DFT results

Q: What does PBEsol+DMFT at 600 K with a fixed double counting, paramagnetic give for Ti3Mn3C [Fd-3m] (double counting: fixed, bands: pbesol, kelvin: 600)?
A: The energy gap from paramagnetic DMFT is 0.0 eV, the correlation-induced mass enhancement calculated with DMFT is 2.28, the γ_DMFT per f.u. is 54.1 mJ/(mol K²), the maximum single-axis long-lived local moment of the paramagnetic phase from DMFT is 1.46 μB and the largest DMFT instantaneous on-site magnetic moment (z component) is 2.54 μB.

Task: estimate the r²SCAN result for BeMnSiO4(OH) [P2_1/c].
Answer: volume 9.4 A^3/atom

Q: What does HSE06 fit to orders, Monte Carlo give for Lu2NiCrO6 [P2_1/c] (couplings: orders-hse06, transition: Curie, tesla: 5)?
A: The Curie temperature from HSE06 energy mapping is 44 K.

Task: estimate the r2SCAN+rVV10 result for Bi2GeSe5 [P2_1/m].
Answer: magnetic moment 0.00 μB per atom

Q: What does r2SCAN+rVV10 give for Co2Al2S5 [P3m1]?
A: The magnetic moment is 0.00 μB per atom.

Q: What does r²SCAN give for V2PdAu2 [Immm]?
A: The magnetic moment is 0.00 μB per atom.

Q: What does r²SCAN give for Fe21Pd7N6 [R-3]?
A: The calculated E_gap is 0.00 eV.

Task: estimate the r²SCAN result for GeTcO3 [R-3].
Answer: calculated min. direct gap 1.48 eV

Q: What does r2SCAN+U give for La2TbTiO6 [Ibca] (remark: 4f moments left out; the magnetic order is undecided)?
A: The magnetic moment is 0.00 μB per atom.

Task: estimate the r2SCAN+U result for Fe3TiO6 [Pna2_1].
Answer: shear modulus 65 GPa and elastic modulus (E) 172 GPa

Task: estimate the r²SCAN result for Ba4TiIr2O12 [R-3m].
Answer: formation energy from the elements -2.31 eV/atom

Task: estimate the r2SCAN+rVV10 result for SiP2N4S [Pmmn].
Answer: mass density 2.38 g/cm³, E_compound − E_competing phases 309 meV atom⁻¹ and E_coh 4.64 eV/atom

Task: estimate the r²SCAN result for YCo4Ir [P-6m2].
Answer: mass density 9.76 g/cm³, E_compound − E_competing phases 125 meV atom⁻¹, E_coh 5.19 eV/atom and density of states at the Fermi level 1.07 per eV per atom

Task: estimate the r²SCAN result for Hf3Ta3Bi2(02-21) [R32].
Answer: surface energy σ 1.39 J/m²

Task: estimate the r²SCAN result for CeAlBO5 [P21/c].
Answer: magnetic moment 0.00 μB per atom

Task: estimate the AFQMC on cohesion (with the RPA's size correction) result for CaMgTe2 [P3m1].
Answer: auxiliary-field QMC cohesive energy E_coh 3.40 eV/atom and relative correlation contribution to the cohesive energy 32 %

Q: What does r²SCAN give for Mg2NbN3 [Ccc2]?
A: The volume is 15.2 A^3/atom.

Task: estimate the HSE result for Cs2Fe2HfO3(PO4)2 [R32].
Answer: calculated min. direct gap 4.55 eV, mass density 4.43 g/cm³ and E_compound − E_competing phases 30 meV atom⁻¹

Task: estimate the r2SCAN+rVV10 result for Ta3Bi5 [Pmma].
Answer: formation energy from the elements 0.06 eV/atom

Task: estimate the r2SCAN+rVV10 result for LiAlHO [P2/m].
Answer: volume 11.3 A^3/atom

Q: What does r2SCAN+rVV10 give for In2CrTe6 [P-3m1]?
A: The volume is 29.0 A^3/atom.

Task: estimate the r²SCAN result for TlCu3Ti2S5 [P-6m2].
Answer: volume 18.1 A^3/atom

Q: What does r2SCAN+U give for Mg7Mn2V3O12 [P-1]?
A: The shear modulus is 113 GPa and the elastic modulus (E) is 277 GPa.

Q: What does r2SCAN+U+rVV10 give for copper metasilicate (CuSiO3) [P-62m]?
A: The mass density is 3.65 g/cm³ and the E_compound − E_competing phases is 65 meV atom⁻¹.

Task: estimate the r2SCAN+U result for Ca2TiVO6 [P21/c] (remark: the magnetic order is undecided).
Answer: magnetic moment 0.00 μB per atom

Q: What does r²SCAN give for Mg3Fe4Pd6ZnAl6 [Pmmm]?
A: The volume is 14.0 A^3/atom.

Q: What does r²SCAN give for PaFe4Ni8 [I4/mmm]?
A: The magnetic moment is 1.13 μB per atom.

Task: estimate the r2SCAN+U+rVV10 result for FeWCl6 [P-31m].
Answer: shear modulus 8 GPa and elastic modulus (E) 21 GPa

Q: What does r²SCAN give for NbV3Mn6 [P4/mmm]?
A: The formation energy from the elements is -0.13 eV/atom.

Q: What does r2SCAN+U give for Ni7O8 [P-3m1]?
A: The magnetic moment is 0.00 μB per atom.

Q: What does r²SCAN give for ZrWN2(110) [Pnma]?
A: The work function Φ is 3.64 eV.

Q: What does r²SCAN give for Mn4Ir3Al4 [P4/mmm]?
A: The magnetic moment is 0.08 μB per atom.